First-principles data

In3SnO6 (R-3), compare: mixture by DFT-LDA => volume in LDA 13.13 Å³ per atom, formation energy in LDA -1.777 eV per atom
HfO (P-62m), compare: mixture by DFT-LDA => volume in LDA 11.92 Å³ per atom, formation energy in LDA -2.943 eV per atom
Fe2CoNi (Fm-3m), compare: mixture by DFT-LDA => volume in LDA 10.58 Å³ per atom, formation energy in LDA 0.174 eV per atom, largest moment on an atom in LDA 2.54 μB
CsRbHfWB2O9 (P21), compare: mixture by DFT-LDA => volume in LDA 16.84 Å³ per atom, formation energy in LDA -2.775 eV per atom